The (100) surface of TaRh2Al in I4/mmm (10.1 Å film) was studied in HSEsol, where its work function φ equals 4.71 eV.

Within HSE12, the FeBi₂(101) surface in I4/mcm, tetragonal (4.4 Å slab) is found to have a work function φ of 3.86 eV.

the TiMo₂Ga₂(100) surface in P4/mbm, tetragonal (16.7 Å slab) was studied in GGA-PBEsol, where its work function φ equals 4.40 eV.

the Ti₂GaN(112̄0) surface in R3m, rhombohedral (4.4 Å slab) was studied in GGA-PBEsol, where its work function φ equals 3.61 eV.